Calculated properties

## an As dangling bond (backed by one Al, one Ga and one In) with added NH2 near the interface of Al2O3 on As-terminated In0.5Ga0.5As(001), 1.1 Å into the In0.5Ga0.5As from interface 1, the upper As-terminated (001) face of In0.5Ga0.5As against Al2O3
HSE06 hybrid DFT results
remark: one site in one model; the site was built around H, so may be tight; a lower structure may be missing; the passivant also bonds to other atoms; not checked against measurements
energy released on binding a free NH2 radical (positive if bound), charge 0 throughout: 2.81 eV
binding energy relative to the gas-phase NH2 radical (positive when bound), Fermi energy at the VBM of In0.5Ga0.5As: 2.26 eV
energy released on binding a free NH2 radical, Fermi level at the middle of the In0.5Ga0.5As band gap: 2.52 eV
energy released on binding a free NH2 radical, EF at the CBM of In0.5Ga0.5As: 2.78 eV